Calculated properties

* Ru (0001) deposited on BaHBr (001): r²SCAN+rVV10 (remark: this method failed a lab check: work of separation) ideal work of separation 0.703 J/m²
* MgAg (110) deposited on t-ZrO2 (101), coincidence cell 3: r²SCAN+rVV10 (remark: this method failed a lab check: work of separation) ideal work of separation 0.978 J/m²
* NbGa3 (001) deposited on Ca3WO6 (010): r²SCAN+rVV10 (remark: this method failed a lab check: work of separation) ideal work of separation 1.24 J/m²
* Pt (111) deposited on Bi (0001), coincidence cell 4: r²SCAN+rVV10 ideal work of separation 1.72 J/m², minimum distance across the interface d_min 2.64 angstrom, V_CPD 1.75 eV
* P-6m2 LiPd(10-10) on R-3m NaHF2(01-12): r²SCAN+rVV10 (remark: this method failed a lab check: work of separation) ideal work of separation 0.497 J/m²
* Cs2PbCl6 (111) deposited on hexagonal MoTe2 (0001): r²SCAN+rVV10 ideal work of separation 0.289 J/m², minimum distance across the interface d_min 3.83 angstrom, interface dipole 0.579 eV
* Bi2TeO5 (100) deposited on BaO2 (001): r²SCAN+rVV10 ideal work of separation 0.631 J/m², minimum distance across the interface d_min 2.60 angstrom, interface dipole 0.203 eV
* ScAl3 (100) deposited on Cu2SiSe3 (010): r²SCAN+rVV10 (remark: this method failed a lab check: work of separation) ideal work of separation 1.44 J/m²
* Al (100) deposited on ScSb (100): r²SCAN+rVV10 ideal work of separation 1.22 J/m², minimum distance across the interface d_min 2.78 angstrom, V_CPD 0.0194 eV
* R-3m Sr2NBr(0001) on R-3m Sr2NI(0001), fit 2: r²SCAN+rVV10 ideal work of separation 1.16 J/m², minimum distance across the interface d_min 3.32 angstrom, interface dipole -0.272 eV
* P-3m1 Ta2C(01-11) on P63/mmc Cr2AlC(0001): r²SCAN+rVV10 ideal work of separation 5.00 J/m², minimum distance across the interface d_min 2.17 angstrom, V_CPD -0.155 eV
* bilayer Mn2SbTe2: r²SCAN+rVV10 (remark: this method failed a lab check: work of separation) W_sep 0.428 J/m²
* PbBi2Se4 bilayer: r²SCAN+rVV10 (remark: this method failed a lab check: work of separation) W_sep 0.297 J/m²
* Fm-3m SrS(100) on I41/amd GdVO4(110): r²SCAN+rVV10 ideal work of separation 0.559 J/m², minimum distance across the interface d_min 2.43 angstrom, interface dipole -0.860 eV
* Pbam Ru5Si3(110) on R-3m Bi2Se3(0001): r²SCAN+rVV10 (remark: this method failed a lab check: work of separation) ideal work of separation 1.60 J/m²
* TbMg (100) deposited on NbGa3 (001): r²SCAN+rVV10 ideal work of separation 3.13 J/m², minimum distance across the interface d_min 2.92 angstrom, V_CPD -1.77 eV
* CoSi2 (110) deposited on TaRuSb (110): r²SCAN+rVV10 (remark: this method failed a lab check: work of separation) ideal work of separation 3.31 J/m²
* P (010) deposited on LaGaO3 (100): r²SCAN+rVV10 ideal work of separation 0.460 J/m², minimum distance across the interface d_min 2.67 angstrom, interface dipole -0.135 eV
* Ti5Si3 (0001) deposited on Cu (111): r²SCAN+rVV10 ideal work of separation 3.20 J/m², minimum distance across the interface d_min 2.31 angstrom, V_CPD -0.491 eV
* NbRuSb (110) deposited on Cu3TaS4 (110): r²SCAN+rVV10 ideal work of separation 1.71 J/m², minimum distance across the interface d_min 2.39 angstrom, interface dipole -1.29 eV
* YB6 (111) deposited on WC (11-20): r²SCAN+rVV10 ideal work of separation 3.52 J/m², minimum distance across the interface d_min 1.63 angstrom, V_CPD -0.556 eV
* Sb2S3 (100) deposited on PrN (100): r²SCAN+rVV10 ideal work of separation 0.549 J/m², minimum distance across the interface d_min 3.13 angstrom, interface dipole 0.758 eV
* R-3 CaPtF6(01-12) on Pbca HfO2(011): r²SCAN+rVV10 ideal work of separation 0.974 J/m², minimum distance across the interface d_min 2.15 angstrom, interface dipole 0.403 eV
* zinc-blende BN (110) deposited on t-HfO2 (101), coincidence cell 3: r²SCAN+rVV10 ideal work of separation 1.23 J/m², minimum distance across the interface d_min 1.47 angstrom, interface dipole 0.634 eV
* SnS2 (0001) deposited on CaMg2N2 (0001): r²SCAN+rVV10 ideal work of separation 0.719 J/m², minimum distance across the interface d_min 2.64 angstrom, interface dipole 1.63 eV
* SnF4 (001) deposited on Ca4Bi2O (001): r²SCAN+rVV10 ideal work of separation 1.06 J/m², minimum distance across the interface d_min 2.14 angstrom, interface dipole 2.90 eV
* Ba2CaWO6 (112) deposited on InSb (110): r²SCAN+rVV10 ideal work of separation 0.694 J/m², minimum distance across the interface d_min 2.04 angstrom, interface dipole -1.14 eV
* BAs (100) deposited on LuN (100): r²SCAN+rVV10 ideal work of separation 2.09 J/m², minimum distance across the interface d_min 1.47 angstrom, interface dipole 1.95 eV
* I4/mcm Ni2B(101) on P-6m2 MoP(10-11), fit 3: r²SCAN+rVV10 ideal work of separation 3.88 J/m², minimum distance across the interface d_min 2.14 angstrom, V_CPD 0.587 eV
* V3Sb (110) deposited on ScAlO3 (100): r²SCAN+rVV10 (remark: this method failed a lab check: work of separation) ideal work of separation 2.65 J/m²
* I4/mcm V5Si3(101) on I4/mcm Mo5Si3(101): r²SCAN+rVV10 ideal work of separation 5.81 J/m², minimum distance across the interface d_min 2.38 angstrom, V_CPD -0.120 eV
* In4Te3 (100) deposited on La2GeI2 (0001): r²SCAN+rVV10 ideal work of separation 0.287 J/m², minimum distance across the interface d_min 3.14 angstrom, interface dipole -0.185 eV